Computed values

When ordered Hf₁.₅Zr₃Ti₁.₅FeSe₂ in P31m is calculated with r²SCAN, the lattice constant a is 7.422 Å, the lattice constant c is 6.922 Å, the density is 8.318 g/cm³, the mean distance to the nearest neighbour is 2.672 Å, the shortest distance from Ti to its first shell of neighbours is 2.795 Å and the longest distance from Ti to its first shell of neighbours is 3.490 Å.
When ordered Ta₀.₅Nb₀.₅W₃ in P4/mmm (+1% biaxial strain in the (001) plane) is calculated with r²SCAN, the lattice constant a is 4.572 Å, the lattice constant c is 6.339 Å, the density is 17.25 g/cm³, the mean distance to the nearest neighbour is 2.781 Å, the shortest distance from W to its first shell of neighbours is 2.780 Å and the longest distance from W to its first shell of neighbours is 2.783 Å.
We ran r²SCAN on a two-dimensional (2D) nanosheet of ScSbSe₃ and found that its lattice constant a is 3.967 Å, its mean distance to the nearest neighbour is 2.730 Å, its height between the outermost atoms is 6.529 Å, its shortest distance from Sc to its first shell of neighbours is 2.622 Å and its longest distance from Sc to its first shell of neighbours is 2.878 Å.
When Cr₂AgS₄ in Fd3̄m (spins parallel) is calculated with GGA-PBEsol, the lattice constant a is 9.973 Å, the density is 4.554 g/cm³ and the mean distance to the nearest neighbour is 2.367 Å.